dissociation of adsorbed Ir(CH2CHCHCH2) into adsorbed Ir(CH2CHCHCH) and H on Ir(100) | harmonic transition-state theory on optB88-vdW//rev-vdW-DF2 (remark: the same calculation in rev-vdW-DF2 missed its lab check on barriers) | log₁₀ of the forward rate constant kf (s⁻¹) at 200 °C: 8.6 | log₁₀ of the forward rate constant kf (s⁻¹) at 300 °C: 9.3 | log₁₀ of the forward rate constant kf (s⁻¹) at 400 °C: 9.9 | 300 °C reverse rate constant per site at unit coverages, log10(k/s⁻¹): 7.8
gaseous SiMe2(nPr), name: dimethyl(propyl)silicon | binary-encounter-Bethe (BEB) theory on G0W0 levels//ωB97X-D3(BJ) (remark: not checked against measurements) | Maxwellian electron-impact ionization rate coefficient at Te = 2 eV: 7.5e-16 m³/s | Maxwellian electron-impact ionization rate coefficient at Te = 3 eV: 4.9e-15 m³/s | Maxwellian electron-impact ionization rate coefficient at Te = 5 eV: 2.9e-14 m³/s | Maxwellian electron-impact ionization rate coefficient at Te = 10 eV: 1.4e-13 m³/s
Cl-exchanged Ge(111):H (one H per top Ge atom) with 4.8 H per nm² converted to Cl, 1.25 nm² cell | RPBE//r2SCAN+rVV10 (remark: r2SCAN+rVV10 missed its lab check on level shifts) | vacuum level shift relative to the unmodified surface, referenced to the electrostatic potential deep in the slab: 1.30 eV
amorphous In-Zn oxide (In:Zn = 2:1), In atom (bonded to 4 O and 1 H; to 5 O without the defect; 1.85 Å from the defect) at interstitial H (charge -1; as H on metal; nearest metals Zn at 1.8 Å, In at 1.9 Å, Zn at 2.3 Å, Zn at 2.9 Å and In at 3.5 Å) | DFT-r2SCAN (remark: such values missed their lab check, which had only other elements; a learned potential made the glass; usually not the lowest form at this charge) | ¹¹⁵In nuclear quadrupole coupling constant (C_Q): 263 MHz | asymmetry parameter η of the electric field gradient tensor: 0.55
reaction FeI(CO)3(g) → FeI(CO)2(g) + CO(g) | CCSD(T)//ωB97X-D3(BJ) (remark: not checked against measurements; some of this molecule's thresholds have a large triples correction; a ground state's spin is unsure) | bond dissociation energy D_0: 1.11 eV
fluorinated monoclinic HfO2(001) surface with 7.6 bridging F atoms per nm², C atom (bonded to 3 H and Si; one of 3 alike) of intact adsorbed SiMe3Cl, coverage 0.95 per nm² | r2SCAN ΔSCF on r2SCAN+rVV10 geometries (remark: not checked against measurements; one of several forms of this termination; the surface is metastable, as it has a lower form; at best metastable, as a reacted form is lower) | ΔEB(C 1s) relative to C bound to one Si and 3 H in gaseous (CH3)3SiCl: -0.18 eV | initial-state C 1s chemical shift relative to C bonded to 3 H and Si in gaseous chlorotrimethylsilane (SiMe3Cl): 0.89 eV | relaxation contribution to the C 1s BE shift relative to C bonded to 3 H and Si in the free SiMe3Cl molecule: -1.07 eV
substitution of C2H3O2⁻ for H2O in aqueous [V(H2O)6]³⁺ to form [V(C2H4O2)(OH)(H2O)4]²⁺, ligand, in any protonation state: acetate | ωB97M-V/SMD//B3LYP-D4 with no outer waters (remark: this method missed its lab check; the method's mean absolute error on like measurements is 9.3 log units) | log10 of the stability constant at 25 °C: 14.9 | ΔG°_rxn(25 °C): -85.3 kJ mol⁻¹
CH2CHCH2 adsorbed on Al/Ir-terminated IrAl(110) precovered with 3.9 Al per nm², 1.02 nm² cell | rev-vdW-DF2 (remark: this method missed its lab check on clean surfaces) | formation energy referenced to gas-phase CH4 and H2: 1.56 eV | E_ads − E_ads(clean surface), positive if weaker: -0.36 eV
otherwise bare anatase TiO2(001) slab carrying 1.6 adsorbed HF per nm², 1.28 nm² cell | r2SCAN+rVV10 (remark: a rebuilt layer, which a real surface needn't reach; from a provisional projection; the starting surface has a lower form) | baseline mean ICOHP per surviving O–Ti back bond, prior to modification, surface O that goes on to bond 1 added H: -7.91 eV | ⟨ICOHP⟩ of intact O–Ti backbonds, after modification, surface O with 1 added H: -7.10 eV
amorphous SiO2 slab carrying 4.1 F atoms per nm² of surface, etch step (*O)2SiF2 + H2O(g) → (*O)SiF2(OH) + *OH (H2O breaking the Si-O back bond; once the site has reacted with 1 HF), at the Si that starts bonded to F at 1.56, F at 1.57, O at 1.60 and O at 1.60 Å, whose 1.60 Å bond breaks, 1.45 nm² cell | HSE06-D3(BJ)//r2SCAN+rVV10 with a CCSD(T) cluster correction (remark: r2SCAN+rVV10 missed its lab check on barriers; one patch of a glass that a learned potential made; one site of one small amorphous model; the surface is metastable, as it has a lower form) | reaction barrier measured from the adsorbed initial state: 1.33 eV | E(TS) − E(separated reactants): 0.94 eV | back-reaction barrier: 1.24 eV
BaF2(111) surface, reaction Ba(CH3)2* → Ba vacancy + Ba(CH3)2(g) at a top Ba atom (originally bonded to 7 F), 1.48 nm² cell | ωB97M-V//r2SCAN+rVV10 (remark: not checked against measurements) | desorption energy of the etching product: 5.73 eV
LaF3(0001) surface, ligand transfer F* + TaCl5 → Cl* + TaFCl4, which hands Cl to a top La atom (originally bonded to 9 F), 1.33 nm² cell | ωB97M-V//r2SCAN+rVV10 (remark: r2SCAN+rVV10 missed its lab check on barriers; a higher saddle may lie on the way; a lower path may exist; other bonds change too; the saddle may be that of another motion) | reaction barrier with respect to the adsorbed reactant: 0.73 eV | energy of the transition state relative to the isolated reactants: -1.29 eV | activation energy of the reverse reaction, measured from the adsorbed products: 1.31 eV | Ea,overall (largest rise from any state to a later one, incl. desorption): 2.06 eV
aqueous Si(OH)2F-GeH3 + OH⁻ reaction (Si–Ge cleavage, SiGe cluster model), 3 further explicit waters, etchant at 1 mol/L, associative path | ωB97M-V/SMD//B3LYP-D4 (remark: this method missed its lab check; ωB97M-V's barriers for Ge and SiGe are far above those from measured etch rates) | in vacuo electronic energy contribution to the free energy of activation at 25 °C: 51.1 kJ mol⁻¹ | contribution of implicit solvation to the free energy of activation at 25 °C: 3.7 kJ mol⁻¹ | ZPE contribution to ΔG‡ at 25 °C: -6.7 kJ mol⁻¹ | thermal enthalpy term in the activation free energy at 25 °C: -3.2 kJ mol⁻¹ | entropic contribution (−TΔS‡) to the Gibbs free energy of activation at 25 °C: 6.4 kJ mol⁻¹
amorphous InGaZnO4 with 6.9 OH per nm², band of the Ga-O stretch of OH bonded to Ga (one mode per cell) at the reacting site before the step O-Si(SiCl3)Cl2* + H2O → O-Si(SiCl3)Cl(OH)* + HCl (earlier: Si2Cl6 binds at O-H and loses Cl as HCl; SiCl3 = trichlorosilyl), 1.2 nm² cell | DFT-PBEsol (remark: not checked against measurements; one small patch, and a learned potential made the glass; rough, from few k-points) | infrared intensity per cell, sum of the two in-plane polarizations: 92 km/mol
4H-SiC, silicon-site vanadium adjacent to a silicon monovacancy, on the hexagonal site of Si and the quasi-cubic site of Si, net spin 0 μB at charge +1 and 1 μB at charge 0, in a metastable form at charge +1 | HISS (remark: the same atoms are lower as another defect; the spin is unsure; may be a broken-symmetry spin state; a lower electronic state was found; such barriers missed their lab check, and real ones can be far lower) | classical activation energy for hole capture at charge 0, from the CC diagram: 0.04 eV | Marcus-theory energy barrier to hole capture, initial charge 0: 0.04 eV
SiH2I2 adsorbed on Sc/Si-terminated ScSi(010) (axes c < a < b) | optB88-vdW//rev-vdW-DF2 (remark: the same calculation in rev-vdW-DF2 missed its lab check; an adsorbate has partly split; some starts fell apart, so it may be short-lived) | Ead (negative = bound): -3.42 eV | energy of formation from HI(g), SiH4(g) and H2(g): -4.79 eV
reaction SiH2I2* → SiH2I* + I* on Si-terminated IrSi(011) (axes b < a < c) precovered with 4.4 PF3 per nm², 1.57 nm² cell | rev-vdW-DF2 (remark: this method missed its lab check on clean surfaces' barriers; an adsorbed state may be short-lived) | reverse activation barrier from the separately adsorbed products: 1.46 eV
H-terminated Si(001)-(2×1) with rebonded SB steps, reaction H* + H* → H2(g) (recombinative desorption) at the two atoms of the upper terrace's last dimer (Si-H and Ge-H), 4.73 nm² cell | transition-state theory on RPBE//r2SCAN+rVV10 (remark: r2SCAN+rVV10 missed its lab check on barriers) | log k (base 10, s⁻¹), 400 °C: -1.1 | log k (base 10, s⁻¹), 600 °C: 2.3 | log k (base 10, s⁻¹), 800 °C: 4.4 | log k (base 10, s⁻¹), 1000 °C: 5.9
Ti5Si3 (P63/mcm), In solute, rich limits set by the pure elements or spontaneous vacancies, ignoring other compounds | DFT-r2SCAN (remark: not checked against measurements; this route is in doubt) | activation energy for interstitial diffusion at equilibrium under Ti-rich conditions, referenced to the most stable site: 4.05 eV | activation energy for interstitial diffusion at equilibrium under Si-rich conditions, referenced to the most stable site: 3.52 eV
Al diffusion along the Σ3 (112)[1-10] symmetric tilt grain boundary in fcc Rh | DFT-r2SCAN (remark: this method missed its lab check) | energy of substitutional Al above the most favourable Al configuration there: 0.00 eV | ΔE(Al_Rh–V_Rh) vs. the lowest-energy Al configuration there: 1.50 eV | E(Al interstitial or interstitialcy) − E(most stable Al state there): 1.58 eV
the reaction (CH3)3CNH2* → CH3C(CH2)(CH3)NH2* + H* on Pt(111) | harmonic transition-state theory on r2SCAN+rVV10//rev-vdW-DF2 (remark: the same calculation in rev-vdW-DF2 missed its lab check on barriers) | log₁₀ of the forward rate constant kf (s⁻¹) at 200 °C: 5.5 | log₁₀ of the forward rate constant kf (s⁻¹) at 300 °C: 6.7 | log₁₀ of the forward rate constant kf (s⁻¹) at 400 °C: 7.6 | 300 °C reverse rate constant per site at unit coverages, log10(k/s⁻¹): 4.3 | log10 of the reaction probability per incident gas molecule at 300 °C: 0.0
GaN, As_N-Mn_Ga associate, charge +1, spin 3/2, about Cs symmetry, nucleus: Mn with 3 N at 1.89 to 1.90 Å and 1 As at 2.28 Å, part of the defect and with the most spin | DD-PBE0 on HSE06 geometries (remark: transition-metal guests' couplings missed their lab check; the orbital term is left out, and may be large) | ⁵⁵Mn isotropic hyperfine coupling constant: -69.2 MHz | ⁵⁵Mn anisotropic hyperfine coupling b (A∥ = a + 2b): -7.40 MHz
Ni_4 supported on the 0.5 ML (2×1) phase of O chemisorbed in the threefold hollows of W(110), unreacted with the surface | r2SCAN+rVV10 (remark: this method missed its lab check; a larger cell may hold a lower, longer shape; rests on an intact structure that is metastable against reacting with the surface) | flat-lying to heaped or upright conversion energy: 0.80 eV
the aqueous cleavage of the Si-O bond of Si(OSiH3)(OH)2-OH (a cluster model of SiO2) by H3PO4 with H3O⁺, 3 further explicit waters, etchant at 1 mol/L, its parts already together, associative path | ωB97M-V/SMD//B3LYP-D4 (remark: this method missed its lab check) | ΔG(separated reactants → reactant complex) at 25 °C: 24.7 kJ mol⁻¹ | Gibbs activation energy ΔG‡ of TS1 measured from the separate reactants (2 H transfers with formation of the Si-O bond, 25 °C): 67.7 kJ mol⁻¹ | Gibbs free energy at 25 °C of adduct intermediate Int1 referenced to the infinitely separated reactants: 46.6 kJ mol⁻¹ | ΔG(separated reactants → adduct Int2) at 25 °C: 48.2 kJ mol⁻¹ | ΔG_TS2 relative to the free reactants (Si-O breaking, T = 25 °C): 52.9 kJ mol⁻¹ | relative free energy of the product complex (PC) at 25 °C, with the sum of the isolated reactants set to zero: 26.9 kJ mol⁻¹